Compound  Case  Method  Remark  Shortest O–Hf bond length [Å]  Largest bonded O–Hf distance [Å]  Oxygen–silicon bond distance to the adsorbate [Å]
HfO₂(1̄11) (monoclinic, hydroxylated, 2.3 terminal OH nm⁻² + 2.3 bridging OH nm⁻²)  surface O atom (bonded to 2 Hf, and to Si of the adsorbate; 0.6 Å below the adsorbate-free surface's top heavy atom) beside reacted SiI4 (split into I3Si (on Hf and O) and I (on Hf)), coverage 0.76 per nm²  r²SCAN+rVV10  other products may be lower  2.20  2.26  1.60